Task: estimate the DFT-r2SCAN result for ordered Sn0.025Ge0.625Si0.35 [P-4].
Answer: static permittivity εs in the screened Coulomb potential of a point charge 14.5

Q: What does r²SCAN+rVV10 give for calcium bismuth sulfide (CaBi2S4) [R-3m]?
A: The static permittivity εs in the screened Coulomb potential of a point charge is 28.4.

Q: What does DFT-r2SCAN give for monoclinic WO3 [P2_1/c]?
A: The static permittivity εs in the screened Coulomb potential of a point charge is 44.0.

Task: estimate the DFT-r2SCAN result for Mg2ScSbO6 [R-3].
Answer: static permittivity εs in the screened Coulomb potential of a point charge 12.8

Task: estimate the DFT-r2SCAN result for yttrium tungsten nitride (YWN3) [Pnma].
Answer: static permittivity εs in the screened Coulomb potential of a point charge 18.4

Task: estimate the DFT-r2SCAN result for chalcopyrite ZnSiAs2.
Answer: static permittivity εs in the screened Coulomb potential of a point charge 12.6

Task: estimate the DFT-r2SCAN result for MgAl2SiC3 [Pmn2_1].
Answer: static permittivity εs in the screened Coulomb potential of a point charge 20.2

Task: estimate the r²SCAN+rVV10 result for Sr3SnSe2S2 [Cm].
Answer: static permittivity εs in the screened Coulomb potential of a point charge 15.1